DFT results

BaSr4SnS6 (C2/m) by HSE06 hybrid DFT -> calculated band gap 2.7 eV
Hf3Pd4Si4 (Immm) by r2SCAN meta-GGA -> density 10.23 g/cm³, mean distance to the nearest neighbour 2.514 Å, lattice constant a 3.962 Å, lattice constant b 6.754 Å, lattice constant c 13.02 Å, mean distance from the Pd site to its 10 nearest neighbours 2.711 Å
Ga2S3 (I41md), uniaxial [001] strain of +1% by mBJ -> electron effective mass 0.40 electron masses
MoReS3Se (P3m1), under 2 GPa pressure by DFT-LDA -> density of states within about 0.2 eV of the Fermi level 0.608 states/eV per atom, largest spin moment on one atom 0.001 μB
InAs (Cmcm) by OFR2 -> density of states within about 0.4 eV of the Fermi level 0.386 states/eV per atom
Hf3Al (Pm-3n) by r2SCAN meta-GGA -> density of states within about 0.2 eV of the Fermi level 0.911 states/eV per atom
Fe5Al6 (Immm), (010)-plane biaxial strain: -0.5% by DFT (PBEsol) -> density of states within about 0.4 eV of the Fermi level 0.861 states/eV per atom, spin polarisation near the Fermi level -38.87 %, largest spin moment on one atom 1.803 μB, energy relative to the unstrained cell 0.460 meV/atom, mean in-plane stress, positive in tension -1.281 GPa
SbN9 (R-3), under 0.5 GPa pressure by rev-vdW-DF2 -> volume 14 Å³ per atom